Calculated properties

NiCu8 (I4/mmm) by SOGGA → electronic density of states near the Fermi level (within about 0.4 eV) 0.377 states/eV per atom
L10 VIr, As on the Ir site, 1 in every 16 substituted by HSE06 hybrid DFT → electronic density of states near the Fermi level (within about 0.4 eV) 0.603 states/eV per atom
Hf6C3N2O (P-1) by DFT (PBEsol) → electronic density of states near the Fermi level (within about 0.4 eV) 0.228 states/eV per atom
CaLaAl2Si2 (P-3m1), neutral native Ca interstitial, cell size N_atoms = 24 by r2SCAN meta-GGA → electronic density of states near the Fermi level (within about 0.4 eV) 0.369 states/eV per atom